| crystal | space group | case | method | remark | result |
|---|---|---|---|---|---|
| trigonal Ga₂TeSe | P-3m1 | [0001] axis strained uniaxially by -2.4% | MACE-MPA-0+D3(BJ) (machine-learned potential) | - | E_strained − E_unstrained 2.242 meV atom⁻¹; uniaxial normal stress (compression negative) -1.085 GPa |
| tetragonal NbTaMgO₆ | P-42₁m | uniaxially strained by -2.4% along [001], zero transverse strain | DFT (r2SCAN) | - | E_strained − E_unstrained 8.742 meV atom⁻¹; uniaxial normal stress (compression negative) -10.50 GPa |
| O3-NaScO2 | R-3m | +3% biaxial strain in the (0001) plane | DFT (PBEsol) | - | E_strained − E_unstrained 19.50 meV atom⁻¹; half-trace of the in-plane stress tensor (compression negative) 8.816 GPa |
| SiGe | P3m1 | +3.6% biaxial strain in the (0001) plane | GFN1-xTB (tight binding) | - | E_strained − E_unstrained 26.79 meV atom⁻¹; half-trace of the in-plane stress tensor (compression negative) 4.704 GPa |
| rhombohedral ZrHfC₂ | R-3m | shear strain of +1.8% between the [0001] and [1-100] directions | MACE-MPA-0 (machine-learned potential) | - | E_strained − E_unstrained 2.557 meV atom⁻¹; shear component of the stress tensor 3.514 GPa |
| monoclinic Ni₂CoIrSi₄ | Pm | -1.5% isotropic strain within the (001) plane | MACE-MPA-0 (machine-learned potential) | - | E_strained − E_unstrained 5.069 meV atom⁻¹; half-trace of the in-plane stress tensor (compression negative) -4.370 GPa |
| trigonal AlGaP₂ | P3m1 | [11-20] axis strained uniaxially by -1% | DFT (r2SCAN) | - | E_strained − E_unstrained 0.930 meV atom⁻¹; uniaxial normal stress (compression negative) -1.466 GPa |
| orthorhombic SnGeSi₆ | Amm2 | [010] axis strained uniaxially by -0.8% | GFN1-xTB (tight binding) | - | E_strained − E_unstrained 0.458 meV atom⁻¹; uniaxial normal stress (compression negative) -0.799 GPa |
| TiO2(B) | C2/m | +3.6% uniaxial strain along [010], other dimensions held | GFN1-xTB (tight binding) | - | E_strained − E_unstrained 9.033 meV atom⁻¹; uniaxial normal stress (compression negative) 7.134 GPa |
| tetragonal CaBaF₄ | P4/mmm | +2% isotropic strain within the (001) plane | DFT (LDA) | - | E_strained − E_unstrained 5.267 meV atom⁻¹; half-trace of the in-plane stress tensor (compression negative) 2.685 GPa |
| trigonal Pb₃Ge₁₃ | P3m1 | shear strain of +2.25% between the [1-100] and [0001] directions | LAK | doubtful: it includes the strain energy of another functional's geometry | E_strained − E_unstrained 1.230 meV atom⁻¹ |
| monoclinic Sn₂Cu₂Au₃Ag | Pm | -3% isotropic strain within the (001) plane | PET-MAD-S 1.6 (machine-learned potential) | - | E_strained − E_unstrained 10.34 meV atom⁻¹; half-trace of the in-plane stress tensor (compression negative) -3.002 GPa |